- La<sub>2</sub>MnAu<sub>3</sub>Ge<sub>4</sub> (P-4m2), neutral Ge on the Au site (4-fold site), 30 atoms per supercell: PBEsol+DMFT largest persistent d-electron local moment in the paramagnet 3.554 μ_B, largest instantaneous d-electron local moment 3.693 μ_B
- HfZrTi2Ge2 (Fmm2): PBEsol+DMFT largest persistent d-electron local moment in the paramagnet 0.311 μ_B, largest instantaneous d-electron local moment 1.664 μ_B, effective mass enhancement 1.256
- NdRuAsO(100) (P4/nmm), 4.0 Å slab: PBEsol+DMFT largest persistent d-electron local moment in the paramagnet 0.218 μ_B, largest instantaneous d-electron local moment 1.517 μ_B
- TaV3N3 (C2/m): PBEsol+DMFT largest persistent d-electron local moment in the paramagnet 0.415 μ_B, largest instantaneous d-electron local moment 1.835 μ_B, effective mass enhancement 1.463
- Heusler Co<sub>2</sub>FeSi, Bi replacing Fe, 12.5% Bi-doped: PBEsol+DMFT largest persistent d-electron local moment in the paramagnet 2.495 μ_B, largest instantaneous d-electron local moment 2.703 μ_B
- 2H-ScCuO<sub>2</sub> (P6<sub>3</sub>/mmc), vanadium replacing Cu, 25% V-doped: PBEsol+DMFT largest persistent d-electron local moment in the paramagnet 2.909 μ_B, largest instantaneous d-electron local moment 3.082 μ_B
- Co<sub>2</sub>Al<sub>3</sub> (I4/mmm), neutral Co vacancy, 25 atoms per supercell: PBEsol+DMFT largest persistent d-electron local moment in the paramagnet 0.320 μ_B, largest instantaneous d-electron local moment 1.336 μ_B
- TiVMo<sub>6</sub> (P4/mmm), W replacing vanadium, 1 in every 4 substituted: PBEsol+DMFT largest persistent d-electron local moment in the paramagnet 0.076 μ_B, largest instantaneous d-electron local moment 1.820 μ_B